Relaxed structures from a DFT study of these cases:
- C on O's site with added H near the interface of amorphous Al2O3 on β-Ga2O3(-201)
- C on O's site near the interface of amorphous Al2O3 on β-Ga2O3(-201)

They can include metastable forms and reference structures, such as a clean host or a free molecule. Learned potentials proposed many of the starting structures, and made any amorphous part.

A periodic cell (Al48CGa60HO161, charge +2, net moment 1 μB), relaxed in HSE06:
271
Lattice="10.5862 0 0 0.3246 10.5813 0 0 0 25.3893" pbc="T T T"
Al 0.472 9.923 0.026
Ga 5.969 8.682 0.112
Ga 3.674 6.655 0.213
Ga 7.835 0.142 0.424
Ga 9.876 2.248 0.356
Ga 1.686 4.234 0.433
O 3.371 4.854 0.815
O 5.443 6.943 0.769
O 7.603 9.076 1.026
O 0.986 2.669 1.075
O 6.204 4.012 1.146
O 0.399 5.512 1.069
O 4.764 9.956 1.096
O 9.591 0.466 1.177
O 3.884 1.91 1.227
O 8.389 6.128 1.159
O 6.65 1.433 1.25
O 2.61 7.688 1.284
O 10.485 8.49 1.311
O 1.845 10.425 1.313
O 8.815 3.38 1.414
Ga 6.449 5.885 1.999
Ga 4.336 3.76 2.067
Ga 3.212 9.278 2.144
Ga 2.072 1.601 2.221
Ga 1.033 7.187 2.232
Ga 8.686 8.024 2.176
Ga 5.062 0.796 2.4
Ga 7.264 2.9 2.464
Ga 9.37 4.945 2.469
Ga 10.836 10.109 2.62
O 4.931 5.313 3.108
O 7.111 7.362 3.14
O 2.758 3.211 3.154
O 3.31 0.392 3.285
O 5.5 2.527 3.321
O 9.883 6.713 3.254
O 7.658 4.635 3.352
O 2.059 6.037 3.428
O 4.276 8.197 3.411
O 1.474 8.832 3.402
O 0.617 1.077 3.483
O 9.248 9.45 3.45
O 6.443 10.265 3.506
O 8.308 1.774 3.606
O 10.506 3.933 3.574
Ga 3.775 6.501 3.921
Ga 1.647 4.359 4.043
Ga 5.979 8.541 3.984
Ga 7.784 0.105 4.14
Ga 9.997 2.265 4.133
Ga 3.181 0.53 5.132
Ga 9.742 6.88 5.113
Ga 5.368 2.651 5.168
Ga 7.55 4.766 5.19
Ga 1.363 8.964 5.229
O 4.873 0.975 5.719
O 9.244 5.216 5.737
O 0.822 7.299 5.748
O 3.041 9.451 5.745
O 7.051 3.094 5.766
O 3.656 6.615 5.842
O 1.478 4.493 5.916
O 5.858 8.715 5.876
O 7.671 0.26 5.99
O 2.054 1.714 5.97
O 9.854 2.39 5.992
O 4.225 3.838 5.95
O 6.407 5.955 5.95
O 8.607 8.044 5.961
O 10.778 10.164 5.994
Ga 2.66 3.263 6.942
Ga 4.837 5.395 6.911
Ga 1.885 6.243 6.915
Ga 7.041 7.488 6.931
Ga 4.083 8.359 6.893
Ga 6.24 10.482 6.941
Ga 0.486 1.141 6.963
Ga 8.094 2.028 6.993
Ga 10.275 4.149 6.967
Ga 9.217 9.589 6.967
O 3.077 5.041 7.948
O 5.262 7.15 7.938
O 2.512 7.785 7.949
O 9.285 0.784 8.007
O 6.536 1.445 8.013
O 0.895 2.916 7.98
O 8.721 3.568 8.028
O 0.34 5.665 8.008
O 7.444 9.229 7.975
O 4.7 9.895 7.958
O 1.506 0.078 8.213
O 3.693 2.216 8.216
O 5.866 4.356 8.236
O 8.056 6.43 8.244
O 10.226 8.551 8.261
Ga 3.214 0.512 8.707
Ga 5.382 2.665 8.72
Ga 1.361 8.97 8.744
Ga 7.566 4.759 8.796
Ga 9.762 6.854 8.77
Ga 9.17 0.941 9.843
Ga 0.755 3.068 9.821
Ga 2.88 5.212 9.781
Ga 5.125 7.329 9.771
Ga 7.338 9.343 9.811
O 4.571 5.676 10.344
O 0.262 1.398 10.405
O 2.45 3.525 10.377
O 6.816 7.69 10.416
O 8.948 9.89 10.505
O 3.079 0.654 10.567
O 5.326 2.806 10.642
O 3.973 8.47 10.612
O 1.21 9.121 10.62
O 6.153 10.541 10.569
O 8.043 2.139 10.709
O 10.205 4.255 10.666
O 7.417 4.856 10.706
O 1.777 6.386 10.662
O 9.623 7.012 10.658
Ga 6.43 1.475 11.488
Ga 5.558 4.625 11.502
Ga 1.319 0.298 11.577
Ga 3.47 2.432 11.592
Ga 10.07 8.759 11.644
Ga 4.589 9.999 11.598
Ga 8.694 3.683 11.7
Ga 0.242 5.807 11.69
Ga 7.876 6.665 11.676
Ga 2.425 7.904 11.654
O 4.546 1.154 12.625
O 1.945 1.832 12.573
O 4.125 3.992 12.583
O 2.829 9.625 12.639
O 10.646 10.323 12.621
O 6.283 6.056 12.658
O 8.505 8.211 12.661
O 9.13 5.476 12.787
O 0.659 7.596 12.794
O 5.708 8.941 12.822
O 9.7 2.599 12.899
O 1.295 4.729 12.861
O 3.46 6.881 12.934
O 7.112 3.639 13.149
C 7.118 0.855 13.247
H 6.904 4.605 13.203
Ga 0.836 3.034 13.33
Ga 9.215 0.906 13.427
Ga 2.982 5.178 13.434
Ga 5.155 7.306 13.448
Ga 7.39 9.368 13.466
Al 4.612 1.137 14.375
O 6.502 1.341 14.425
Al 2.775 9.738 14.405
Al 9.239 5.551 14.602
Al 0.559 7.731 14.612
O 4.448 10.109 14.876
Al 7.132 3.351 14.997
O 1.376 0.317 15.121
O 0.257 6.06 15.123
O 0.965 2.941 15.168
O 8.833 3.939 15.216
O 2.967 5.077 15.241
O 2.15 8.288 15.181
O 9.138 1.07 15.253
O 3.721 2.315 15.345
O 5.756 4.511 15.304
O 8.023 6.651 15.314
O 5.348 7.377 15.296
O 7.313 9.423 15.322
O 9.964 8.81 15.469
Al 2.051 1.719 15.934
Al 6.43 6.11 15.977
Al 10.022 2.868 16.127
Al 4.13 3.947 16.136
Al 7.231 0.606 16.164
Al 5.535 9.037 16.168
Al 10.421 10.432 16.297
Al 8.453 8.169 16.389
O 7.273 2.427 16.536
Al 1.484 5.267 16.454
O 5.582 0.17 16.924
Al 2.31 8.413 16.994
O 0.068 1.487 17.169
O 10.689 4.226 17.179
O 6.747 8.069 17.345
O 3.946 9.098 17.25
O 8.699 10.43 17.331
O 2.739 4.275 17.415
O 6.903 5.287 17.446
O 1.516 6.867 17.359
O 2.634 1.117 17.534
O 1.046 9.601 17.45
O 5.071 3.529 17.731
O 9.313 7.16 17.7
Al 4.098 0.174 17.898
Al 6.884 3.414 18.023
Al 1.095 0.562 18.308
Al 8.258 5.879 18.38
Al 0.339 7.385 18.735
Al 3.807 4.142 18.776
O 8.535 4.119 18.77
Al 10.296 4.067 18.884
Al 7.799 0.467 18.965
O 6.693 1.893 19.089
Al 6.645 8.194 19.143
O 4.425 0.438 19.629
O 10.671 5.716 19.561
O 2.109 7.905 19.62
O 4.169 5.576 19.697
O 7.527 6.733 19.736
O 4.937 8.321 19.708
O 7.559 9.556 19.749
O 0.51 2.836 19.837
O 10.318 8.573 19.922
O 1.189 0.183 19.953
O 9.159 0.653 19.97
O 3.493 2.92 20.003
Al 5.258 2.071 20.249
Al 3.606 7.186 20.159
Al 1.958 3.04 20.843
Al 1.258 9.108 20.838
Al 4.454 9.713 20.784
O 5.834 3.713 20.927
Al 9.097 9.551 20.931
Al 10.555 1.244 20.955
Al 5.04 5.291 21.348
Al 0.323 5.78 21.323
Al 8.001 6.463 21.432
O 1.67 4.632 21.665
O 2.947 9.414 21.741
O 9.24 5.189 21.831
O 4.101 6.853 21.827
O 5.459 1.457 21.932
O 8.676 7.992 21.944
O 10.64 10.199 21.942
O 1.571 1.801 21.971
O 0.917 7.282 21.994
O 6.413 6.229 22.081
O 5.569 9.308 22.073
O 9.512 2.181 22.253
O 8.172 10.504 22.34
Al 5.621 3.109 22.745
O 4.292 4.367 22.732
Al 6.184 0.051 22.752
Al 5.494 7.641 22.835
Al 8.897 3.699 22.918
Al 9.276 0.626 23.242
Al 2.662 4.745 23.168
O 7.194 3.676 23.478
Al 3.112 9.401 23.545
Al 1.74 1.709 23.698
Al 0.989 7.355 23.727
Al 8.637 8.279 23.694
O 6.927 7.957 23.989
O 3.058 0.52 24.092
O 2.061 3.401 24.147
O 2.213 6.122 24.206
O 9.878 7.024 24.24
O 4.279 8.164 24.183
O 1.537 8.937 24.252
O 0.242 1.012 24.369
O 5.274 2.393 24.383
O 9.751 4.134 24.417
O 9.428 9.711 24.415
O 6.2 10.486 24.497
O 8.265 1.658 24.677
Al 4.491 0.957 25.139
Al 6.812 2.86 25.14
Al 9.586 5.647 25.299

A periodic cell (Al48CGa60HO161, charge +1), relaxed in HSE06:
271
Lattice="10.5862 0 0 0.3246 10.5813 0 0 0 25.3893" pbc="T T T"
Al 0.471 9.923 0.028
Ga 5.968 8.682 0.113
Ga 3.671 6.657 0.216
Ga 7.833 0.143 0.425
Ga 9.874 2.25 0.356
Ga 1.684 4.236 0.434
O 3.37 4.855 0.815
O 5.442 6.943 0.77
O 7.603 9.076 1.024
O 0.984 2.669 1.073
O 6.201 4.014 1.149
O 0.398 5.514 1.067
O 4.761 9.957 1.098
O 9.591 0.467 1.177
O 3.881 1.911 1.229
O 8.389 6.13 1.159
O 6.647 1.435 1.253
O 2.608 7.691 1.285
O 10.485 8.491 1.312
O 1.844 10.426 1.314
O 8.81 3.383 1.413
Ga 6.447 5.887 2.006
Ga 4.333 3.763 2.074
Ga 2.07 1.603 2.225
Ga 1.033 7.19 2.239
Ga 8.685 8.025 2.178
Ga 3.21 9.279 2.151
Ga 5.059 0.798 2.408
Ga 7.261 2.902 2.47
Ga 9.368 4.948 2.473
Ga 10.835 10.111 2.623
O 4.928 5.316 3.111
O 7.109 7.365 3.139
O 2.753 3.215 3.153
O 3.307 0.394 3.289
O 5.496 2.531 3.325
O 9.882 6.717 3.254
O 7.655 4.639 3.353
O 2.062 6.036 3.425
O 4.278 8.194 3.408
O 1.473 8.835 3.404
O 9.245 9.454 3.446
O 0.615 1.081 3.479
O 6.445 10.263 3.501
O 8.311 1.772 3.6
O 10.509 3.932 3.567
Ga 3.773 6.503 3.936
Ga 5.978 8.542 3.994
Ga 7.783 0.107 4.145
Ga 9.997 2.268 4.14
Ga 1.646 4.362 4.054
Ga 3.178 0.533 5.141
Ga 9.74 6.885 5.12
Ga 5.364 2.656 5.179
Ga 7.548 4.771 5.198
Ga 1.361 8.967 5.237
O 4.876 0.973 5.709
O 9.247 5.215 5.724
O 0.826 7.296 5.737
O 3.045 9.447 5.734
O 7.054 3.092 5.753
O 3.654 6.615 5.848
O 1.478 4.497 5.921
O 5.855 8.714 5.878
O 7.67 0.262 5.988
O 2.053 1.72 5.971
O 9.856 2.395 5.992
O 4.219 3.844 5.952
O 6.402 5.957 5.954
O 8.601 8.051 5.955
O 10.775 10.171 5.986
Ga 4.835 5.395 6.931
Ga 1.879 6.249 6.93
Ga 7.039 7.492 6.942
Ga 4.077 8.363 6.907
Ga 6.237 10.487 6.949
Ga 0.484 1.145 6.974
Ga 8.092 2.034 6.998
Ga 2.661 3.266 6.961
Ga 10.273 4.157 6.975
Ga 9.216 9.594 6.974
O 5.254 7.149 7.947
O 2.5 7.798 7.943
O 4.692 9.902 7.947
O 9.287 0.79 8.002
O 6.533 1.45 8
O 0.898 2.924 7.983
O 8.714 3.581 8.011
O 3.074 5.046 7.961
O 0.329 5.68 7.999
O 7.441 9.232 7.973
O 1.512 0.075 8.204
O 3.704 2.212 8.217
O 5.868 4.343 8.236
O 8.061 6.431 8.232
O 10.23 8.552 8.249
Ga 3.214 0.513 8.727
Ga 5.391 2.656 8.759
Ga 7.564 4.765 8.806
Ga 9.757 6.863 8.791
Ga 1.355 8.977 8.768
Ga 9.165 0.955 9.847
Ga 0.759 3.078 9.834
Ga 2.888 5.209 9.807
Ga 5.116 7.324 9.792
Ga 7.323 9.353 9.818
O 0.268 1.401 10.388
O 2.46 3.518 10.382
O 4.584 5.66 10.358
O 6.813 7.689 10.403
O 8.939 9.901 10.489
O 6.124 10.55 10.538
O 3.067 0.654 10.576
O 10.201 4.289 10.628
O 3.942 8.473 10.588
O 1.192 9.132 10.632
O 8.03 2.167 10.657
O 5.337 2.789 10.666
O 7.42 4.875 10.699
O 1.771 6.395 10.653
O 9.617 7.035 10.664
Ga 6.458 1.435 11.534
Ga 5.579 4.603 11.53
Ga 1.291 0.311 11.61
Ga 3.484 2.419 11.612
Ga 4.576 9.996 11.601
Ga 8.695 3.69 11.676
Ga 0.231 5.823 11.688
Ga 7.87 6.692 11.699
Ga 2.408 7.915 11.659
Ga 10.036 8.801 11.693
O 4.54 1.142 12.639
O 1.951 1.837 12.581
O 4.124 3.987 12.593
O 2.814 9.625 12.648
O 10.626 10.375 12.629
O 6.282 6.054 12.667
O 8.458 8.243 12.662
O 9.132 5.498 12.781
O 0.645 7.611 12.798
O 5.646 8.9 12.792
O 9.747 2.659 12.851
O 1.301 4.745 12.85
O 3.444 6.876 12.931
O 7.114 3.645 13.099
C 7.206 0.803 13.226
H 6.944 4.612 13.201
Ga 0.857 3.05 13.339
Ga 9.138 0.998 13.392
Ga 2.982 5.176 13.436
Ga 7.311 9.456 13.411
Ga 5.141 7.29 13.455
Al 4.663 1.123 14.388
Al 2.795 9.732 14.414
O 6.517 1.403 14.476
Al 9.238 5.527 14.596
Al 0.56 7.722 14.613
O 4.471 10.093 14.885
Al 7.129 3.247 14.955
O 0.258 6.046 15.119
O 1.388 0.292 15.158
O 0.986 2.948 15.175
O 8.818 3.911 15.176
O 2.977 5.063 15.246
O 2.161 8.272 15.175
O 9.249 1.147 15.256
O 5.768 4.447 15.287
O 8.031 6.63 15.315
O 5.355 7.339 15.303
O 7.298 9.409 15.318
O 3.724 2.286 15.356
O 9.978 8.813 15.462
Al 6.44 6.046 15.928
Al 2.047 1.715 15.964
Al 9.998 2.805 16.085
Al 4.135 3.915 16.124
Al 7.217 0.604 16.157
Al 5.564 9.016 16.164
Al 10.486 10.444 16.241
Al 1.469 5.229 16.442
Al 8.445 8.183 16.36
O 7.323 2.423 16.572
O 5.593 0.158 16.948
Al 2.327 8.381 16.983
O 0.138 1.477 17.177
O 10.655 4.201 17.161
O 3.961 9.067 17.254
O 8.712 10.445 17.309
O 2.721 4.231 17.41
O 6.888 5.29 17.438
O 1.525 6.838 17.357
O 6.763 8.085 17.357
O 1.059 9.563 17.453
O 2.66 1.087 17.551
O 5.072 3.524 17.732
O 9.315 7.167 17.688
Al 4.113 0.143 17.904
Al 6.891 3.417 18.017
Al 1.121 0.518 18.303
Al 8.244 5.894 18.359
Al 0.332 7.389 18.711
Al 3.8 4.13 18.765
O 8.52 4.144 18.789
Al 7.804 0.472 18.939
Al 10.281 4.067 18.867
O 6.695 1.897 19.102
Al 6.652 8.205 19.137
O 4.428 0.429 19.639
O 10.68 5.717 19.551
O 2.115 7.905 19.625
O 4.162 5.565 19.695
O 7.527 6.741 19.731
O 4.943 8.317 19.716
O 7.562 9.566 19.749
O 0.491 2.851 19.852
O 10.319 8.569 19.921
O 1.185 0.18 19.958
O 9.152 0.654 19.97
O 3.491 2.918 20.008
Al 3.61 7.18 20.15
Al 5.261 2.066 20.249
Al 1.951 3.044 20.838
Al 1.256 9.103 20.835
Al 4.452 9.706 20.788
Al 10.55 1.25 20.943
O 5.831 3.71 20.941
Al 9.094 9.556 20.919
Al 5.038 5.287 21.347
Al 0.324 5.783 21.308
Al 8.002 6.464 21.42
O 1.671 4.636 21.667
O 2.944 9.414 21.748
O 9.242 5.193 21.83
O 4.102 6.851 21.823
O 5.456 1.457 21.939
O 8.673 7.994 21.94
O 10.636 10.201 21.941
O 1.57 1.805 21.97
O 0.914 7.281 21.994
O 6.414 6.228 22.077
O 5.566 9.307 22.08
O 9.508 2.182 22.256
O 8.169 10.501 22.347
Al 5.62 3.111 22.748
O 4.294 4.374 22.743
Al 6.181 0.051 22.754
Al 5.494 7.638 22.832
Al 8.896 3.704 22.914
Al 9.278 0.623 23.238
Al 2.66 4.747 23.167
O 7.194 3.678 23.483
Al 3.111 9.401 23.547
Al 1.738 1.71 23.695
Al 0.986 7.355 23.725
Al 8.634 8.284 23.686
O 6.926 7.956 23.989
O 3.057 0.521 24.096
O 2.06 3.402 24.148
O 2.209 6.123 24.208
O 9.874 7.028 24.24
O 4.277 8.162 24.184
O 1.536 8.936 24.254
O 0.242 1.012 24.369
O 5.274 2.394 24.388
O 9.749 4.137 24.416
O 9.428 9.712 24.416
O 6.197 10.486 24.5
O 8.264 1.659 24.681
Al 4.49 0.958 25.143
Al 6.812 2.861 25.144
Al 9.585 5.65 25.299

A periodic cell (Al48CGa60HO161, charge +1), relaxed in HSE06:
271
Lattice="10.5862 0 0 0.3246 10.5813 0 0 0 25.3893" pbc="T T T"
Al 0.466 9.927 0.031
Ga 5.966 8.688 0.115
Ga 3.667 6.667 0.214
Ga 7.834 0.149 0.433
Ga 9.869 2.26 0.358
Ga 1.68 4.247 0.426
O 3.366 4.864 0.816
O 5.438 6.953 0.778
O 7.598 9.084 1.032
O 0.982 2.68 1.074
O 0.393 5.523 1.072
O 4.756 9.961 1.105
O 9.59 0.475 1.182
O 3.876 1.916 1.231
O 6.199 4.02 1.151
O 8.385 6.141 1.171
O 6.643 1.44 1.26
O 2.608 7.697 1.294
O 10.485 8.5 1.323
O 1.841 10.432 1.319
O 8.816 3.392 1.428
Ga 6.444 5.9 2.015
Ga 4.329 3.774 2.076
Ga 2.067 1.614 2.223
Ga 1.033 7.196 2.246
Ga 8.683 8.036 2.187
Ga 3.208 9.286 2.158
Ga 5.058 0.806 2.408
Ga 7.259 2.915 2.471
Ga 9.369 4.958 2.481
Ga 10.837 10.12 2.63
O 4.925 5.326 3.118
O 2.754 3.224 3.158
O 7.106 7.378 3.152
O 3.304 0.401 3.293
O 5.493 2.542 3.328
O 9.886 6.727 3.264
O 7.653 4.65 3.365
O 2.064 6.048 3.44
O 4.276 8.205 3.429
O 1.479 8.847 3.418
O 0.613 1.095 3.482
O 9.243 9.467 3.45
O 6.439 10.274 3.516
O 8.306 1.786 3.608
O 10.512 3.946 3.579
Ga 3.776 6.511 3.956
Ga 5.976 8.553 4.009
Ga 7.781 0.121 4.146
Ga 9.994 2.281 4.141
Ga 1.651 4.372 4.063
Ga 3.175 0.546 5.141
Ga 9.754 6.894 5.129
Ga 5.361 2.677 5.179
Ga 7.55 4.781 5.211
Ga 1.381 8.973 5.253
O 4.871 0.992 5.709
O 9.251 5.226 5.732
O 7.05 3.102 5.767
O 0.838 7.306 5.756
O 3.061 9.466 5.77
O 1.491 4.512 5.933
O 3.664 6.633 5.872
O 5.855 8.735 5.907
O 7.664 0.275 5.995
O 2.055 1.732 5.977
O 9.851 2.408 5.995
O 4.223 3.867 5.955
O 6.405 5.977 5.961
O 8.606 8.062 5.951
O 10.779 10.181 5.98
Ga 4.841 5.414 6.947
Ga 6.241 10.504 6.925
Ga 0.472 1.165 6.963
Ga 8.08 2.05 7.022
Ga 2.662 3.289 6.962
Ga 10.272 4.166 6.986
Ga 1.897 6.26 6.957
Ga 7.052 7.496 6.952
Ga 4.092 8.38 6.955
Ga 9.226 9.602 6.963
O 9.277 0.797 8.005
O 6.503 1.454 8.024
O 0.9 2.932 7.987
O 8.709 3.598 8.014
O 3.103 5.065 7.996
O 0.342 5.684 7.999
O 5.267 7.165 7.994
O 2.508 7.821 7.956
O 7.462 9.234 7.976
O 4.717 9.96 8
O 1.486 0.084 8.194
O 3.7 2.243 8.212
O 5.887 4.368 8.235
O 8.079 6.446 8.237
O 10.228 8.56 8.257
Ga 3.16 0.561 8.703
Ga 5.383 2.706 8.777
Ga 7.575 4.785 8.841
Ga 9.78 6.859 8.799
Ga 1.352 8.984 8.778
H 5.463 0.165 9.621
Ga 0.777 3.083 9.842
Ga 7.478 9.227 9.811
Ga 9.183 0.962 9.853
Ga 2.991 5.178 9.867
Ga 5.158 7.256 9.864
O 0.298 1.389 10.375
O 2.485 3.495 10.389
O 6.863 7.654 10.436
O 4.679 5.591 10.471
O 8.998 9.895 10.516
O 6.18 10.482 10.463
O 3.115 0.626 10.564
O 8.057 2.187 10.62
O 10.22 4.282 10.628
O 3.987 8.443 10.626
O 1.229 9.123 10.638
O 5.318 2.734 10.665
O 7.469 4.915 10.712
O 1.825 6.368 10.659
O 9.666 7.039 10.666
Ga 1.301 0.306 11.614
Ga 3.52 2.418 11.618
Ga 6.557 1.694 11.705
Ga 8.688 3.711 11.704
Ga 0.263 5.802 11.67
Ga 7.891 6.65 11.749
Ga 2.43 7.89 11.661
Ga 10.081 8.773 11.718
Ga 4.542 9.983 11.672
Ga 5.722 4.574 11.815
O 4.561 1.113 12.646
O 1.972 1.822 12.57
O 4.119 3.959 12.647
O 10.661 10.354 12.642
O 6.322 6.122 12.746
O 8.502 8.211 12.676
O 2.821 9.617 12.663
O 9.761 2.623 12.821
O 1.309 4.729 12.849
O 9.151 5.469 12.767
O 0.671 7.593 12.807
O 5.667 8.91 12.78
O 6.987 3.418 12.854
O 3.441 6.874 12.96
C 7.233 0.709 13.22
Ga 0.864 3.03 13.324
Ga 9.157 0.968 13.39
Ga 7.342 9.397 13.433
Ga 2.981 5.169 13.451
Ga 5.132 7.315 13.467
Al 4.655 1.084 14.404
Al 2.777 9.715 14.434
O 6.519 1.335 14.454
Al 9.219 5.515 14.573
Al 0.552 7.707 14.626
Al 7.079 3.245 14.766
O 4.458 10.054 14.884
O 8.773 3.885 15.064
O 0.238 6.03 15.113
O 1.373 0.283 15.16
O 9.254 1.139 15.247
O 0.961 2.946 15.161
O 5.734 4.417 15.207
O 2.147 8.258 15.195
O 3.7 2.257 15.35
O 2.958 5.059 15.26
O 8.025 6.622 15.3
O 5.348 7.331 15.316
O 7.294 9.381 15.329
O 9.966 8.804 15.466
Al 6.426 5.993 15.842
Al 2.007 1.714 15.978
Al 9.95 2.795 16.043
Al 7.203 0.622 16.147
Al 4.111 3.891 16.099
Al 5.561 8.998 16.182
Al 10.477 10.438 16.241
Al 1.435 5.21 16.437
Al 8.424 8.162 16.354
O 7.292 2.45 16.483
O 5.572 0.165 16.927
Al 2.314 8.367 17.006
O 10.59 4.195 17.129
O 0.146 1.482 17.159
O 3.949 9.059 17.266
O 8.701 10.486 17.309
O 2.666 4.19 17.407
O 6.859 5.289 17.381
O 1.498 6.822 17.359
O 6.763 8.111 17.378
O 1.043 9.558 17.457
O 2.648 1.078 17.554
O 5.042 3.539 17.695
O 9.291 7.156 17.683
Al 4.102 0.14 17.899
Al 6.866 3.418 17.94
Al 1.108 0.517 18.3
Al 8.194 5.894 18.332
Al 3.77 4.129 18.744
Al 0.3 7.377 18.704
O 8.48 4.147 18.763
Al 10.243 4.063 18.847
Al 7.788 0.484 18.935
O 6.672 1.909 19.06
Al 6.641 8.214 19.145
O 10.662 5.707 19.542
O 4.423 0.428 19.636
O 2.106 7.909 19.613
O 4.141 5.56 19.684
O 7.504 6.735 19.723
O 4.933 8.317 19.723
O 0.466 2.856 19.842
O 7.549 9.578 19.756
O 10.303 8.567 19.915
O 1.165 0.183 19.956
O 9.13 0.662 19.977
O 3.48 2.919 19.995
Al 3.598 7.178 20.143
Al 5.254 2.072 20.237
Al 1.935 3.045 20.821
Al 1.242 9.103 20.825
Al 4.438 9.708 20.786
Al 10.533 1.254 20.941
O 5.82 3.709 20.941
Al 9.08 9.56 20.916
Al 5.023 5.285 21.338
Al 0.31 5.777 21.298
Al 7.987 6.46 21.412
O 1.66 4.634 21.658
O 2.929 9.415 21.745
O 9.228 5.191 21.828
O 4.086 6.847 21.818
O 5.453 1.458 21.931
O 8.657 7.992 21.933
O 10.622 10.201 21.939
O 1.556 1.812 21.961
O 0.899 7.276 21.987
O 6.4 6.228 22.074
O 5.546 9.309 22.086
O 9.495 2.183 22.262
O 8.158 10.493 22.36
Al 5.609 3.111 22.742
O 4.282 4.374 22.739
Al 6.167 0.052 22.754
Al 5.481 7.635 22.829
Al 8.885 3.707 22.917
Al 9.271 0.623 23.239
Al 2.647 4.749 23.158
O 7.182 3.678 23.484
Al 3.099 9.4 23.543
Al 1.728 1.713 23.687
Al 0.972 7.354 23.718
Al 8.622 8.292 23.678
O 6.915 7.96 23.989
O 3.045 0.521 24.093
O 2.05 3.404 24.143
O 2.192 6.12 24.208
O 9.861 7.034 24.24
O 4.262 8.155 24.185
O 1.525 8.934 24.254
O 0.235 1.015 24.37
O 5.261 2.394 24.386
O 9.735 4.144 24.422
O 9.421 9.715 24.423
O 6.182 10.488 24.502
O 8.256 1.666 24.689
Al 4.476 0.959 25.142
Al 6.799 2.863 25.141
Al 9.576 5.659 25.304
